Simulation summary

PBE gives the monoclinic CoNiSi<sub>4</sub>(100) surface (C2/m) (slab thickness = 6.2 Å) a work function of 5.0 eV.

PBEsol gives the (10-11) surface of PtTe (R-3m) (10.1 Å film) a work function of 4.8 eV.

PW91 gives the (110) surface of TiZrC2 (P4/mmm) (6.8 Å film) a work function of 3.8 eV.

PBEsol predicts that the hexagonal LaYAl<sub>6</sub>(11-20) surface (P-6m2) (slab thickness = 12.9 Å) has a work function of 3.7 eV.

PBEsol gives the epsilon-Ti<sub>2</sub>N(100) surface (P4<sub>2</sub>/mnm) (slab thickness = 9.8 Å) a work function of 3.4 eV.

Experimentally, In (tetragonal, I4/mmm) has a work function of 4.12 eV. LDA gives the body-centered tetragonal In(100) surface (slab thickness = 16.8 Å) a work function of 4.1 eV.

PBE gives the (111) surface of PtIn2 (Fm-3m) (3.7 Å film) a work function of 3.9 eV.

PBE gives the (100) surface of Fe2InSb (P21) (5.0 Å film) a work function of 4.2 eV.